Computed values

According to LAK + Landauer transport, Ta at the Σ3 (112)[1-10] symmetric tilt grain boundary (coherent twin) in bcc Mo (substituting for Mo, 2.74 solute atoms per nm²) (remark: the same calculation in r2SCAN missed its lab check on pure metals' clean boundaries; the solute hardly binds there; the solute's site lies off the boundary plane; may not be converged) has a specific resistance added to the clean boundary's of 0.085 fΩ m², a specific resistance of 0.762 fΩ m², a mean electron reflection probability of 46.8 % and a Landauer conductance per area of 0.6140 ×10¹⁵ S/m².